Simulation summary

Within MACE-MPA-0+D3(BJ) (machine-learned potential), AgLiCl2 (R-3m) (under uniaxial strain of +0.5% in the [0001] direction) is found to have a strain energy of 0.058 meV per atom and a uniaxial stress (tension positive) of 0.199 GPa.
Within PBE, ordered TiSi0.5Ge0.5 (Pmmm) ((100)-plane biaxial strain: +1.2%) is found to have a wavenumber of the lowest-lying optical phonon at the Brillouin zone centre (negative if imaginary) of 65.17 cm-1.
Mg3SSeTe (P3m1) was studied in PET-OMat-S+D3(BJ) (machine-learned potential), where its heat of formation equals -1.14 eV per atom.
A sheet of Sb2SeTe2 (+1% uniaxial strain along a shortest lattice vector, other dimensions held) was studied in PBEsol (remark: doubtful), where its EA equals 4.76 eV.
rock-salt CsF (Fm-3m) ((001) biaxial strain, ε∥ = +4.5%, ε⊥ = 0) was studied in PBEsol, where its strain energy equals 15.73 meV per atom and its ⟨σ∥⟩ (tension positive) equals 2.042 GPa.
Al2CO (Ima2) was studied in SevenNet-l3i5+D3(BJ) (machine-learned potential), where its volume equals 11.3 Å³ per atom.
TiTaNb5N7 (I4mm) (under 4 GPa pressure) was studied in PW91, where its calculated electronic band gap equals 0.00 eV.
Within PBEsol, ScInO3 (P63/mmc) (with the lattice vectors of ScGaO3) is found to have a calculated electronic band gap of 2.68 eV.
Within PBE+D3, Ba2PbSnO6 (I4/m) (under 6 GPa pressure) is found to have a directionally averaged hole effective mass (harmonic mean) of 1.340 m_0.
Mo4AlC3 (P63/mmc) was studied in rSCAN (remark: doubtful: it includes the strain energy of another functional's geometry), where its heat of formation equals -0.08 eV per atom.
Within PBEsol, HgZn5Se6 (Pm) (+1% biaxial strain in the (001) plane) is found to have an average electron effective mass of 0.06 m_0.
wurtzite CdS (P63mc) ((0001)-plane biaxial strain: +1.6%) was studied in GW (G0W0@PBE), where its calculated electronic band gap equals 1.82 eV. When unstrained CdS (P63mc) is measured, the band gap is 2.4 eV (295 K).
Within SevenNet-l3i5+D3(BJ) (machine-learned potential), Ge2CO2 (I-4m2) (remark: doubtful: it relaxed to a cell whose proportions differ from the given one's by over 8%) is found to have a wavenumber of the lowest-lying optical phonon at the Brillouin zone centre (negative if imaginary) of 144.5 cm-1.
Within PBE, FeWSn2 (P21) (+0.8% biaxial strain in the (010) plane) is found to have a density of electronic states g(E) within roughly 0.2 eV on either side of the Fermi level of 0.768 states/eV per atom, a spin polarization near the Fermi level of -46.89 %, a maximum local spin moment of 2.184 μ_B, a strain energy of 1.378 meV per atom and a ⟨σ∥⟩ (tension positive) of 1.528 GPa.
GaN (Fm-3m) (on the lattice of ScN) was studied in PBEsol, where its mean nearest-neighbour distance equals 2.236 Å and its average distance from the Ga site to its 6 nearest neighbors equals 2.236 Å.
Within PBEsol, ordered Si0.5Ge0.5 (P63/mmc) (under uniaxial strain of -2.4% in the [11-20] direction) is found to have a strain energy of 5.963 meV per atom and a uniaxial stress (tension positive) of -3.730 GPa.